Calculated properties

| formula | symmetry | functional | formation energy [eV per atom] | observed |
|---|---|---|---|---|
| HPO3 | Pbcm, No. 57 | r²SCAN+D4 | -1.91 | HPO3 (phase not stated): formation enthalpy -948.5 kJ/mol (single crystal, 298.15 K, relative to white phosphorus) |
| LiOsWO6 | P21/c, No. 14 | r²SCAN+rVV10 | -1.86 | - |
| Pb2La2O7 | Fd-3m | DFT (r2SCAN) | -2.33 | - |
| CaCrN2 | P4/nmm | DFT (PBE) | -0.77 | - |